{"compound": "Fe₇Cr", "space_group": "I4/mmm", "method": "r2SCAN meta-GGA", "imaginary part of the interband dielectric function at 3 eV": 18, "imaginary part of the interband dielectric function at 5 eV": 7.2}
{"compound": "Ru₄TaZr₃", "space_group": "Pmmm", "method": "r2SCAN meta-GGA", "imaginary part of the interband dielectric function at 3 eV": 21, "imaginary part of the interband dielectric function at 5 eV": 15}
{"compound": "SnPdTe₃", "space_group": "P2₁/m", "method": "r2SCAN+rVV10", "imaginary part of the interband dielectric function at 3 eV": 9.0, "imaginary part of the interband dielectric function at 5 eV": 7.2}
{"compound": "Ti3InN", "space_group": "Pm-3m", "method": "r2SCAN meta-GGA", "imaginary part of the interband dielectric function at 3 eV": 15, "imaginary part of the interband dielectric function at 5 eV": 7.8}
{"compound": "AlGa₅Mg", "space_group": "P4/mmm", "method": "r2SCAN meta-GGA", "imaginary part of the interband dielectric function at 0.5 eV": 128, "imaginary part of the interband dielectric function at 0.75 eV": 96, "imaginary part of the interband dielectric function at 1 eV": 55, "imaginary part of the interband dielectric function at 1.25 eV": 38, "imaginary part of the interband dielectric function at 1.5 eV": 48, "imaginary part of the interband dielectric function at 2 eV": 34}
{"compound": "Pd₆ScGe", "space_group": "Amm2", "method": "r2SCAN meta-GGA", "imaginary part of the interband dielectric function at 3 eV": 14, "imaginary part of the interband dielectric function at 5 eV": 7.7}
{"compound": "LaHfTaIr2", "space_group": "I-4m2", "method": "r2SCAN meta-GGA", "imaginary part of the interband dielectric function at 0.5 eV": 33, "imaginary part of the interband dielectric function at 0.75 eV": 28, "imaginary part of the interband dielectric function at 1 eV": 23, "imaginary part of the interband dielectric function at 1.25 eV": 22, "imaginary part of the interband dielectric function at 1.5 eV": 21, "imaginary part of the interband dielectric function at 2 eV": 21}
{"compound": "MoMgB₄", "space_group": "P6/mmm", "method": "r2SCAN meta-GGA", "imaginary part of the interband dielectric function at 3 eV": 12, "imaginary part of the interband dielectric function at 5 eV": 7.5}
{"compound": "Sr3Mg3Zn8", "space_group": "Immm", "method": "r2SCAN meta-GGA", "imaginary part of the interband dielectric function at 0.5 eV": 87, "imaginary part of the interband dielectric function at 0.75 eV": 59, "imaginary part of the interband dielectric function at 1 eV": 47, "imaginary part of the interband dielectric function at 1.25 eV": 45, "imaginary part of the interband dielectric function at 1.5 eV": 29, "imaginary part of the interband dielectric function at 2 eV": 15}
{"compound": "RhNi₃Mg₄", "space_group": "R3̄m", "method": "r2SCAN meta-GGA", "imaginary part of the interband dielectric function at 3 eV": 8.2, "imaginary part of the interband dielectric function at 5 eV": 3.8}
{"compound": "AlMg₂Si₂", "space_group": "P4/mbm", "method": "r2SCAN meta-GGA", "imaginary part of the interband dielectric function at 3 eV": 26, "imaginary part of the interband dielectric function at 5 eV": 6.7}
{"compound": "W₂VSi₆", "space_group": "C222", "method": "r2SCAN meta-GGA", "imaginary part of the interband dielectric function at 3 eV": 18, "imaginary part of the interband dielectric function at 5 eV": 25}
{"compound": "Al₂Sc", "space_group": "Cmmm", "method": "r2SCAN meta-GGA", "imaginary part of the interband dielectric function at 3 eV": 15, "imaginary part of the interband dielectric function at 5 eV": 11}
{"compound": "SrPd4Au2", "space_group": "I4/mmm", "method": "r2SCAN meta-GGA", "imaginary part of the interband dielectric function at 0.5 eV": 42, "imaginary part of the interband dielectric function at 0.75 eV": 42, "imaginary part of the interband dielectric function at 1 eV": 33, "imaginary part of the interband dielectric function at 1.25 eV": 27, "imaginary part of the interband dielectric function at 1.5 eV": 20, "imaginary part of the interband dielectric function at 2 eV": 16}
{"compound": "PtMn₂MoN", "space_group": "P4/mmm", "method": "r2SCAN meta-GGA", "imaginary part of the interband dielectric function at 0.5 eV": 80, "imaginary part of the interband dielectric function at 0.75 eV": 47, "imaginary part of the interband dielectric function at 1 eV": 28, "imaginary part of the interband dielectric function at 1.25 eV": 23, "imaginary part of the interband dielectric function at 1.5 eV": 22, "imaginary part of the interband dielectric function at 2 eV": 16}
{"compound": "In₂Ni₄La₂Ca", "space_group": "C2/m", "method": "r2SCAN meta-GGA", "imaginary part of the interband dielectric function at 3 eV": 12, "imaginary part of the interband dielectric function at 5 eV": 5.5}
{"compound": "Yb2Pd2Cd", "space_group": "P4/mbm", "method": "r2SCAN meta-GGA", "imaginary part of the interband dielectric function at 3 eV": 6.9, "imaginary part of the interband dielectric function at 5 eV": 4.3}
{"compound": "La4Cu2Ag5", "space_group": "P2/m", "method": "r2SCAN meta-GGA", "imaginary part of the interband dielectric function at 3 eV": 8.2, "imaginary part of the interband dielectric function at 5 eV": 4.9}
{"compound": "Al₈Mn₄Gd", "space_group": "I4/mmm", "method": "r2SCAN meta-GGA", "imaginary part of the interband dielectric function at 3 eV": 16, "imaginary part of the interband dielectric function at 5 eV": 11}
{"compound": "SnHgAg₂Se₄", "space_group": "Pmn2₁", "method": "r2SCAN+rVV10", "imaginary part of the interband dielectric function at 3 eV": 7.7, "imaginary part of the interband dielectric function at 5 eV": 6.5}
{"compound": "RhY₂Se", "space_group": "Cmcm", "method": "r2SCAN meta-GGA", "imaginary part of the interband dielectric function at 0.5 eV": 28, "imaginary part of the interband dielectric function at 0.75 eV": 11, "imaginary part of the interband dielectric function at 1 eV": 8.8, "imaginary part of the interband dielectric function at 1.25 eV": 12, "imaginary part of the interband dielectric function at 1.5 eV": 15, "imaginary part of the interband dielectric function at 2 eV": 15}
{"compound": "MoFeRuZn", "space_group": "F-43m", "method": "r2SCAN meta-GGA", "imaginary part of the interband dielectric function at 0.5 eV": 86, "imaginary part of the interband dielectric function at 0.75 eV": 71, "imaginary part of the interband dielectric function at 1 eV": 50, "imaginary part of the interband dielectric function at 1.25 eV": 41, "imaginary part of the interband dielectric function at 1.5 eV": 38, "imaginary part of the interband dielectric function at 2 eV": 30}
{"compound": "MgNi2In2", "space_group": "P21/m", "method": "r2SCAN meta-GGA", "imaginary part of the interband dielectric function at 3 eV": 16, "imaginary part of the interband dielectric function at 5 eV": 8.0}
{"compound": "Nb3Ag2", "space_group": "I4/mmm", "method": "r2SCAN meta-GGA", "imaginary part of the interband dielectric function at 0.5 eV": 40, "imaginary part of the interband dielectric function at 0.75 eV": 47, "imaginary part of the interband dielectric function at 1 eV": 39, "imaginary part of the interband dielectric function at 1.25 eV": 35, "imaginary part of the interband dielectric function at 1.5 eV": 28, "imaginary part of the interband dielectric function at 2 eV": 30}
{"compound": "VPd3", "space_group": "Pm-3m", "method": "r2SCAN meta-GGA", "imaginary part of the interband dielectric function at 0.5 eV": 114, "imaginary part of the interband dielectric function at 0.75 eV": 54, "imaginary part of the interband dielectric function at 1 eV": 45, "imaginary part of the interband dielectric function at 1.25 eV": 40, "imaginary part of the interband dielectric function at 1.5 eV": 33, "imaginary part of the interband dielectric function at 2 eV": 27}
{"compound": "Zr2TiRh5", "space_group": "Pbam", "method": "r2SCAN meta-GGA", "imaginary part of the interband dielectric function at 0.5 eV": 53, "imaginary part of the interband dielectric function at 0.75 eV": 56, "imaginary part of the interband dielectric function at 1 eV": 41, "imaginary part of the interband dielectric function at 1.25 eV": 34, "imaginary part of the interband dielectric function at 1.5 eV": 28, "imaginary part of the interband dielectric function at 2 eV": 24}
{"compound": "Ca3Mg2Al7", "space_group": "R-3m", "method": "r2SCAN meta-GGA", "imaginary part of the interband dielectric function at 0.5 eV": 83, "imaginary part of the interband dielectric function at 0.75 eV": 59, "imaginary part of the interband dielectric function at 1 eV": 42, "imaginary part of the interband dielectric function at 1.25 eV": 35, "imaginary part of the interband dielectric function at 1.5 eV": 26, "imaginary part of the interband dielectric function at 2 eV": 24}
{"compound": "Ti2As", "space_group": "Pnma", "method": "r2SCAN meta-GGA", "imaginary part of the interband dielectric function at 3 eV": 13, "imaginary part of the interband dielectric function at 5 eV": 11}
{"compound": "Ir₅W₄Mg", "space_group": "P4/mmm", "method": "r2SCAN meta-GGA", "imaginary part of the interband dielectric function at 3 eV": 24, "imaginary part of the interband dielectric function at 5 eV": 14}
{"compound": "SnAg₆Sr₂", "space_group": "P3̄m1", "method": "r2SCAN meta-GGA", "imaginary part of the interband dielectric function at 0.5 eV": 65, "imaginary part of the interband dielectric function at 0.75 eV": 74, "imaginary part of the interband dielectric function at 1 eV": 33, "imaginary part of the interband dielectric function at 1.25 eV": 31, "imaginary part of the interband dielectric function at 1.5 eV": 24, "imaginary part of the interband dielectric function at 2 eV": 15}
{"compound": "GeTaSe₄", "space_group": "C2/m", "method": "r2SCAN+rVV10", "imaginary part of the interband dielectric function at 0.5 eV": 17, "imaginary part of the interband dielectric function at 0.75 eV": 8.4, "imaginary part of the interband dielectric function at 1 eV": 13, "imaginary part of the interband dielectric function at 1.25 eV": 20, "imaginary part of the interband dielectric function at 1.5 eV": 13, "imaginary part of the interband dielectric function at 2 eV": 8.9}
{"compound": "InAgY₂", "space_group": "P4/mmm", "method": "r2SCAN meta-GGA", "imaginary part of the interband dielectric function at 3 eV": 12, "imaginary part of the interband dielectric function at 5 eV": 5.2}